Simulation summary

- isolated slab with 6 metal-atom layers built from bulk P21/c ZrO2 in the (-111) orientation, unpassivated, 44 Å² cell containing 2 Lu_Zr and 1 oxygen vacancy, dopants in the first cation layer at the surface: PBEsol on r2SCAN+rVV10 geometries (remark: the same calculation in r2SCAN+rVV10 missed its lab check) segregation energy of lutetium relative to the middle of the film, negative if favourable -0.718 eV per Lu